Simulation summary

Within rev-vdW-DF2, gaseous W(C3H5N)(MeCN)Cl4 (C3H5N has SMILES C=CC[N-2]) (from the crystal with space group P21, 2 formula units per primitive cell, an ordered model of a disordered crystal) (remark: a free molecule has an imaginary mode) is found to have a total dipole moment of 4.09 D, a mean W-Cl bond length of 2.341 Å and a mean W-N bond length of 2.025 Å.

Within r²SCAN+rVV10, Si0.5Ge0.5(100), with OH on each dimer's Si and H on its Ge, on alternate sides of the row, after replacing 1.6 OH per nm² by F (1.23 nm² cell) (remark: from a provisional projection; one random arrangement of the alloy) is found to have an average F–Si ICOHP of added F bonded to 1 Si of -8.02 eV and an average F–Si ICOBI of added F atoms coordinated to 1 Si of 0.65.

gaseous TiCl3(OSiMe3) (name: trichloro(trimethylsiloxo)titanium) was studied in binary-encounter-Bethe (BEB) theory on Hartree-Fock orbitals with an ωB97M-V threshold (remark: not checked against measurements; Hartree-Fock's electronic state may differ from DFT's), where its maximum total electron-impact ionization cross section equals 24.1 Å² and its energy of the electron-impact ionisation cross-section maximum equals 76 eV.

a pseudomorphic Re overlayer on bare WC(0001)-W was studied in r²SCAN+rVV10 (remark: this method missed its lab check on wetting), where its incremental formation energy per atom of layer 1 vs. unstrained bulk metal (negative values indicate wetting) equals 0.48 eV, its layer 2 addition energy per atom, relative to the equilibrium bulk metal equals -0.26 eV, its layer 3 addition energy per atom, relative to the equilibrium bulk metal equals 0.33 eV, its first-monolayer wetting energy per unit area relative to the bulk metal (negative = wetting) equals 1.06 J/m2 and its E<sub>b</sub> per atom at 1 ML vs. free atoms (positive = bound) equals 7.48 eV.

interstitial O in amorphous InGaZnO4 of low density (5.53 g/cm³) (charge -2, as an oxide ion, with O bonded to Ga at 1.88 Å, Zn at 2.00 Å, In at 2.27 Å, In at 2.37 Å) was studied in r²SCAN (remark: a learned potential made the glass), where its highest harmonic wavenumber of the defect with the host atoms frozen equals 598 cm⁻¹ and its net charge on that O (Bader partitioning) equals -1.33 e.

Within r²SCAN on r²SCAN+rVV10 geometries, a surface Hf atom (bonded to 4 O, and to O of the adsorbate; 0.8 Å below the adsorbate-free surface's top heavy atom) beside reacted MeOH (split into CH3O (on Hf) and H (on O)) on bare m-HfO<sub>2</sub>(001) surface (coverage 0.95 per nm²) (remark: the surface is metastable, as it has a lower form; other products may be lower) is found to have a Bader charge on Hf in the ground state of 2.54 e and a q<sub>Bader</sub>(Hf) with the core hole (hole charge included) of 2.69 e.

A Va<sub>Si</sub> center in tetragonal hafnium silicate (I4<sub>1</sub>/amd) (charge +1, spin 3/2, about Cs symmetry, nucleus: Si with 5 O at 1.65 to 1.78 Å, part of the defect, 3.28 Å from the atom with the most spin) was studied in HSE06 (remark: this charge is never the stable one; a lower, rearranged state exists; the state is in doubt; the ground state is unsure; the isotropic part lacks core polarization), where its ²⁹Si principal hyperfine coupling constant (smallest in magnitude) equals 8.43 MHz, its middle principal silicon-29 HFC value by magnitude equals 8.86 MHz and its largest-magnitude principal value of the ²⁹Si hyperfine tensor equals 9.07 MHz.

Within B2GP-PLYP-D3(BJ)//ωB97X-D3(BJ), the dissociative attachment process e + NbO<sub>2</sub>Cl → O + NbOCl⁻ in the gas phase (remark: not checked against measurements) is found to have an E<sub>th</sub> (thermochemical, 0 K) of 5.33 eV.

gaseous In(OH) (name: hydroxoindium) was studied in PBE0-D3(BJ)//ωB97X-D3(BJ) (remark: not checked against measurements; more diffuse functions might bind the anion more), where its electron affinity (adiabatic) equals 0.15 eV and its negative-ion vertical detachment energy equals 0.21 eV.

Within transition-state theory on rev-vdW-DF2//r²SCAN+rVV10, the reaction [C2H3O2]* + WF6 → F* + [C2H3O2]WF5* at a full inhibitor layer of acetic acid (bound by AcOH → C2H3O2* + ½ H2; 5.6 per nm²), less one molecule per cell, on clean TiN(100) (1.78 nm² cell, gas at 10 Pa) (remark: not checked against measurements; from a constrained structure, not a true saddle; other bonds change too; the product can fall back, so it assumes a further step that takes 1 s; with estimated vibrations) is found to have a log₁₀ of the net reaction rate per surface site (s⁻¹) at 250 °C, side reactions ignored of -13.2, a log₁₀ of the net reaction rate per surface site (s⁻¹) at 400 °C, side reactions ignored of -10.6 and a log₁₀ of the net reaction rate per surface site (s⁻¹) at 550 °C, side reactions ignored of -11.0.

tetragonal NiRhAs (P4/nmm) (r2SCAN structure) was studied in HSE06, where its average Fermi velocity equals 8.25 ×10⁵ m/s.

the second transition state in the aqueous cleavage of the Si-O bond of Si(OH)3-OSiF3 (a cluster model of SiO2) by F⁻ (3 further explicit waters, etchant at 1 mol/L, associative path; at this point: Si-O breaks) was studied in ωB97M-V/SMD//B3LYP-D4, where its Si-O WBO (bond to leaving group) equals 0.21, its IAO partial charge of the central Si equals 1.95 e and its IAO charge q(O) of the leaving atom equals -1.05 e.